{"formula": "Fe2CoNi", "sg": "P4/mmm", "case": "(110)-oriented surface, 4.1 Å thick", "xc": "GGA-PBE", "density of states within about 0.2 eV of the Fermi level [states/eV per atom]": 0.766, "spin polarisation near the Fermi level [%]": -58.97, "largest spin moment on one atom [μB]": 2.934}
{"formula": "B2 nickel monoaluminide", "case": "(110)-oriented surface, 8.2 Å thick", "xc": "PW91", "density of states within about 0.2 eV of the Fermi level [states/eV per atom]": 0.507}
{"formula": "MnP-type nickel monosilicide", "sg": "Pnma", "xc": "GGA-PBEsol", "density of states within about 0.2 eV of the Fermi level [states/eV per atom]": 0.258}
{"formula": "NbSe2 (niobium diselenide)", "sg": "P63/mmc", "xc": "rVV10", "density of states within about 0.2 eV of the Fermi level [states/eV per atom]": 0.871}